Relaxed structures from a DFT study of these cases, among others:
- an antiparallel bilayer of MgCl2 on ZrS2 in AbC AcB stacking; sites lettered from the bottom, anions in capitals, strained to a common lattice
- an antiparallel bilayer of MgCl2 on ZrS2 in AbC BaC stacking; sites lettered from the bottom, anions in capitals, strained to a common lattice
- an antiparallel bilayer of MgCl2 on ZrS2 midway between AbC AcB and AbC BaC stacking; sites lettered from the bottom, anions in capitals, strained to a common lattice
- an antiparallel bilayer of MgCl2 on ZrS2 in AbC CbA stacking; sites lettered from the bottom, anions in capitals, strained to a common lattice
- an antiparallel bilayer of MgCl2 on ZrS2 sliding from AbC AcB to AbC BaC stacking; sites lettered from the bottom, anions in capitals, strained to a common lattice
- an antiparallel bilayer of MgCl2 on ZrS2 with its upper layer shifted 1/6 of the cell's long diagonal from AbC CbA stacking; sites lettered from the bottom, anions in capitals, strained to a common lattice
- an antiparallel bilayer of MgCl2 on ZrS2 with its upper layer shifted 5/12 of the cell's long diagonal from AbC CbA stacking; sites lettered from the bottom, anions in capitals, strained to a common lattice
- an antiparallel bilayer of MgCl2 on ZrS2 with its upper layer shifted 7/12 of the cell's long diagonal from AbC CbA stacking; sites lettered from the bottom, anions in capitals, strained to a common lattice

They can include metastable forms, forms that only their symmetry keeps from distorting, and reference structures, such as a clean host or a free molecule. Many lattices were held, and may come from another functional.

A free-standing sheet (2 Cl, 1 Mg, 2 S and 1 Zr atoms), relaxed in r2SCAN+rVV10:
6
Lattice="3.1641 -1.8268 0 3.1641 1.8268 0 0 0 23" pbc="T T F"
S 0 0 6.864
Zr 2.109 0 8.318
S 4.219 0 9.77
Cl 4.219 0 13.427
Mg 2.109 0 14.781
Cl 0 0 16.135

A free-standing sheet (2 Cl, 1 Mg, 2 S and 1 Zr atoms), relaxed in r2SCAN+rVV10 with the layers' lateral shift held:
6
Lattice="3.1641 -1.8268 0 3.1641 1.8268 0 0 0 23" pbc="T T F"
S 0.001 0 6.982
Zr 2.111 0 8.435
S 4.216 0 9.887
Cl 5.281 0 13.31
Mg 3.162 0 14.664
Cl 1.05 0 16.018

A free-standing sheet (2 Cl, 1 Mg, 2 S and 1 Zr atoms), relaxed in r2SCAN+rVV10:
6
Lattice="3.1641 -1.8268 0 3.1641 1.8268 0 0 0 23" pbc="T T F"
S 0 0 7.149
Zr 2.109 0 8.602
S 4.219 0 10.054
Cl 0 0 13.143
Mg 4.219 0 14.496
Cl 2.109 0 15.85

A free-standing sheet (2 Cl, 1 Mg, 2 S and 1 Zr atoms), relaxed in r2SCAN+rVV10 with the layers' lateral shift held:
6
Lattice="3.1641 -1.8268 0 3.1641 1.8268 0 0 0 23" pbc="T T F"
S 6.328 0 7.117
Zr 2.109 0 8.57
S 4.22 0 10.022
Cl 0.525 0 13.175
Mg 4.747 0 14.528
Cl 2.639 0 15.883

A free-standing sheet (2 Cl, 1 Mg, 2 S and 1 Zr atoms), relaxed in r2SCAN+rVV10 with the layers' lateral shift held:
6
Lattice="3.1641 -1.8268 0 3.1641 1.8268 0 0 0 23" pbc="T T F"
S 0 0 7.09
Zr 2.11 0 8.543
S 4.219 0 9.995
Cl 1.055 0 13.202
Mg 5.273 0 14.555
Cl 3.164 0 15.91

A free-standing sheet (2 Cl, 1 Mg, 2 S and 1 Zr atoms), relaxed in r2SCAN+rVV10 with the layers' lateral shift held:
6
Lattice="3.1641 -1.8268 0 3.1641 1.8268 0 0 0 23" pbc="T T F"
S 0 0 7.101
Zr 2.11 0 8.554
S 4.218 0 10.006
Cl 1.585 0 13.191
Mg 5.8 0 14.544
Cl 3.69 0 15.899

A free-standing sheet (2 Cl, 1 Mg, 2 S and 1 Zr atoms), relaxed in r2SCAN+rVV10:
6
Lattice="3.1641 -1.8268 0 3.1641 1.8268 0 0 0 23" pbc="T T F"
S 0 0 7.119
Zr 2.109 0 8.572
S 4.219 0 10.025
Cl 2.109 0 13.173
Mg 0 0 14.526
Cl 4.219 0 15.88

A free-standing sheet (2 Cl, 1 Mg, 2 S and 1 Zr atoms), relaxed in r2SCAN+rVV10 with the layers' lateral shift held:
6
Lattice="3.1641 -1.8268 0 3.1641 1.8268 0 0 0 23" pbc="T T F"
S -0.001 0 6.976
Zr 2.107 0 8.429
S 4.221 0 9.881
Cl 3.157 0 13.316
Mg 1.057 0 14.67
Cl 5.278 0 16.024

A free-standing sheet (2 Cl, 1 Mg, 2 S and 1 Zr atoms), relaxed in rev-vdW-DF2:
6
Lattice="3.1607 -1.8248 0 3.1607 1.8248 0 0 0 23" pbc="T T F"
S 0 0 6.879
Zr 2.107 0 8.341
S 4.214 0 9.801
Cl 4.214 0 13.381
Mg 2.107 0 14.75
Cl 0 0 16.12

A free-standing sheet (2 Cl, 1 Mg, 2 S and 1 Zr atoms), relaxed in rev-vdW-DF2 with the layers' lateral shift held:
6
Lattice="3.1607 -1.8248 0 3.1607 1.8248 0 0 0 23" pbc="T T F"
S 0.001 0 6.987
Zr 2.109 0 8.449
S 4.211 0 9.909
Cl 5.275 0 13.273
Mg 3.159 0 14.642
Cl 1.048 0 16.012

A free-standing sheet (2 Cl, 1 Mg, 2 S and 1 Zr atoms), relaxed in rev-vdW-DF2:
6
Lattice="3.1607 -1.8248 0 3.1607 1.8248 0 0 0 23" pbc="T T F"
S 0 0 7.148
Zr 2.107 0 8.609
S 4.214 0 10.071
Cl 0 0 13.113
Mg 4.214 0 14.481
Cl 2.107 0 15.851

A free-standing sheet (2 Cl, 1 Mg, 2 S and 1 Zr atoms), relaxed in rev-vdW-DF2 with the layers' lateral shift held:
6
Lattice="3.1607 -1.8248 0 3.1607 1.8248 0 0 0 23" pbc="T T F"
S 6.321 0 7.116
Zr 2.107 0 8.577
S 4.215 0 10.039
Cl 0.524 0 13.144
Mg 4.742 0 14.513
Cl 2.636 0 15.883

A free-standing sheet (2 Cl, 1 Mg, 2 S and 1 Zr atoms), relaxed in rev-vdW-DF2 with the layers' lateral shift held:
6
Lattice="3.1607 -1.8248 0 3.1607 1.8248 0 0 0 23" pbc="T T F"
S 0 0 7.087
Zr 2.107 0 8.548
S 4.214 0 10.009
Cl 1.054 0 13.174
Mg 5.268 0 14.543
Cl 3.161 0 15.912

A free-standing sheet (2 Cl, 1 Mg, 2 S and 1 Zr atoms), relaxed in rev-vdW-DF2 with the layers' lateral shift held:
6
Lattice="3.1607 -1.8248 0 3.1607 1.8248 0 0 0 23" pbc="T T F"
S 0 0 7.097
Zr 2.108 0 8.558
S 4.213 0 10.02
Cl 1.583 0 13.163
Mg 5.794 0 14.532
Cl 3.686 0 15.902

A free-standing sheet (2 Cl, 1 Mg, 2 S and 1 Zr atoms), relaxed in rev-vdW-DF2:
6
Lattice="3.1607 -1.8248 0 3.1607 1.8248 0 0 0 23" pbc="T T F"
S 0 0 7.117
Zr 2.107 0 8.578
S 4.214 0 10.04
Cl 2.107 0 13.143
Mg 0 0 14.512
Cl 4.214 0 15.882

A free-standing sheet (2 Cl, 1 Mg, 2 S and 1 Zr atoms), relaxed in rev-vdW-DF2 with the layers' lateral shift held:
6
Lattice="3.1607 -1.8248 0 3.1607 1.8248 0 0 0 23" pbc="T T F"
S 0 0 6.982
Zr 2.105 0 8.443
S 4.217 0 9.904
Cl 3.154 0 13.278
Mg 1.056 0 14.648
Cl 5.273 0 16.018

A free-standing sheet (2 Cl, 1 Mg, 2 S and 1 Zr atoms), relaxed in optB86b-vdW:
6
Lattice="3.1561 -1.8222 0 3.1561 1.8222 0 0 0 23" pbc="T T F"
S 0 0 6.877
Zr 2.104 0 8.341
S 4.208 0 9.804
Cl 4.208 0 13.379
Mg 2.104 0 14.751
Cl 0 0 16.123

A free-standing sheet (2 Cl, 1 Mg, 2 S and 1 Zr atoms), relaxed in optB86b-vdW with the layers' lateral shift held:
6
Lattice="3.1561 -1.8222 0 3.1561 1.8222 0 0 0 23" pbc="T T F"
S 0.001 0 6.984
Zr 2.106 0 8.448
S 4.205 0 9.911
Cl 5.268 0 13.272
Mg 3.154 0 14.643
Cl 1.047 0 16.015

A free-standing sheet (2 Cl, 1 Mg, 2 S and 1 Zr atoms), relaxed in optB86b-vdW:
6
Lattice="3.1561 -1.8222 0 3.1561 1.8222 0 0 0 23" pbc="T T F"
S 0 0 7.142
Zr 2.104 0 8.606
S 4.208 0 10.069
Cl 0 0 13.115
Mg 4.208 0 14.485
Cl 2.104 0 15.857

A free-standing sheet (2 Cl, 1 Mg, 2 S and 1 Zr atoms), relaxed in optB86b-vdW with the layers' lateral shift held:
6
Lattice="3.1561 -1.8222 0 3.1561 1.8222 0 0 0 23" pbc="T T F"
S 6.311 0 7.111
Zr 2.104 0 8.574
S 4.209 0 10.038
Cl 0.523 0 13.146
Mg 4.735 0 14.517
Cl 2.632 0 15.888

A free-standing sheet (2 Cl, 1 Mg, 2 S and 1 Zr atoms), relaxed in optB86b-vdW with the layers' lateral shift held:
6
Lattice="3.1561 -1.8222 0 3.1561 1.8222 0 0 0 23" pbc="T T F"
S 0 0 7.082
Zr 2.104 0 8.546
S 4.208 0 10.009
Cl 1.052 0 13.174
Mg 5.26 0 14.545
Cl 3.156 0 15.917

A free-standing sheet (2 Cl, 1 Mg, 2 S and 1 Zr atoms), relaxed in optB86b-vdW with the layers' lateral shift held:
6
Lattice="3.1561 -1.8222 0 3.1561 1.8222 0 0 0 23" pbc="T T F"
S 0 0 7.092
Zr 2.105 0 8.556
S 4.207 0 10.02
Cl 1.58 0 13.164
Mg 5.786 0 14.535
Cl 3.68 0 15.907

A free-standing sheet (2 Cl, 1 Mg, 2 S and 1 Zr atoms), relaxed in optB86b-vdW:
6
Lattice="3.1561 -1.8222 0 3.1561 1.8222 0 0 0 23" pbc="T T F"
S 0 0 7.112
Zr 2.104 0 8.575
S 4.208 0 10.039
Cl 2.104 0 13.144
Mg 0 0 14.516
Cl 4.208 0 15.887

A free-standing sheet (2 Cl, 1 Mg, 2 S and 1 Zr atoms), relaxed in optB86b-vdW with the layers' lateral shift held:
6
Lattice="3.1561 -1.8222 0 3.1561 1.8222 0 0 0 23" pbc="T T F"
S 6.312 0 6.979
Zr 2.102 0 8.443
S 4.211 0 9.906
Cl 3.149 0 13.277
Mg 1.054 0 14.649
Cl 5.266 0 16.021

A free-standing sheet (2 Cl, 1 Mg, 2 S and 1 Zr atoms), relaxed in LDA:
6
Lattice="3.1092 -1.7951 0 3.1092 1.7951 0 0 0 23" pbc="T T F"
S 0 0 6.945
Zr 2.073 0 8.398
S 4.146 0 9.851
Cl 4.146 0 13.348
Mg 2.073 0 14.702
Cl 0 0 16.055

A free-standing sheet (2 Cl, 1 Mg, 2 S and 1 Zr atoms), relaxed in LDA with the layers' lateral shift held:
6
Lattice="3.1092 -1.7951 0 3.1092 1.7951 0 0 0 23" pbc="T T F"
S 0 0 7.059
Zr 2.074 0 8.513
S 4.144 0 9.966
Cl 5.186 0 13.233
Mg 3.108 0 14.587
Cl 1.033 0 15.941

A free-standing sheet (2 Cl, 1 Mg, 2 S and 1 Zr atoms), relaxed in LDA:
6
Lattice="3.1092 -1.7951 0 3.1092 1.7951 0 0 0 23" pbc="T T F"
S 0 0 7.236
Zr 2.073 0 8.689
S 4.146 0 10.145
Cl 0 0 13.056
Mg 4.146 0 14.41
Cl 2.073 0 15.763

A free-standing sheet (2 Cl, 1 Mg, 2 S and 1 Zr atoms), relaxed in LDA with the layers' lateral shift held:
6
Lattice="3.1092 -1.7951 0 3.1092 1.7951 0 0 0 23" pbc="T T F"
S 6.218 0 7.203
Zr 2.073 0 8.656
S 4.147 0 10.111
Cl 0.516 0 13.09
Mg 4.664 0 14.443
Cl 2.593 0 15.797

A free-standing sheet (2 Cl, 1 Mg, 2 S and 1 Zr atoms), relaxed in LDA with the layers' lateral shift held:
6
Lattice="3.1092 -1.7951 0 3.1092 1.7951 0 0 0 23" pbc="T T F"
S 0 0 7.167
Zr 2.073 0 8.62
S 4.146 0 10.074
Cl 1.036 0 13.126
Mg 5.182 0 14.48
Cl 3.109 0 15.833

A free-standing sheet (2 Cl, 1 Mg, 2 S and 1 Zr atoms), relaxed in LDA with the layers' lateral shift held:
6
Lattice="3.1092 -1.7951 0 3.1092 1.7951 0 0 0 23" pbc="T T F"
S 0 0 7.174
Zr 2.074 0 8.627
S 4.145 0 10.082
Cl 1.556 0 13.118
Mg 5.7 0 14.472
Cl 3.626 0 15.826

A free-standing sheet (2 Cl, 1 Mg, 2 S and 1 Zr atoms), relaxed in LDA:
6
Lattice="3.1092 -1.7951 0 3.1092 1.7951 0 0 0 23" pbc="T T F"
S 0 0 7.195
Zr 2.073 0 8.648
S 4.146 0 10.103
Cl 2.073 0 13.097
Mg 0 0 14.451
Cl 4.146 0 15.805

A free-standing sheet (2 Cl, 1 Mg, 2 S and 1 Zr atoms), relaxed in LDA with the layers' lateral shift held:
6
Lattice="3.1092 -1.7951 0 3.1092 1.7951 0 0 0 23" pbc="T T F"
S 0 0 7.051
Zr 2.072 0 8.504
S 4.147 0 9.958
Cl 3.105 0 13.242
Mg 1.037 0 14.596
Cl 5.185 0 15.949

A free-standing sheet (2 Cl, 1 Mg, 2 S and 1 Zr atoms), relaxed in r2SCAN+rVV10 with the layers' lateral shift held:
6
Lattice="3.1641 -1.8268 0 3.1641 1.8268 0 0 0 23" pbc="T T F"
S 3.164 1.825 7.045
Zr 2.109 -0.001 8.498
S 4.219 0.003 9.95
Cl 1.055 0.451 13.248
Mg 5.273 0.458 14.601
Cl 3.164 0.461 15.955
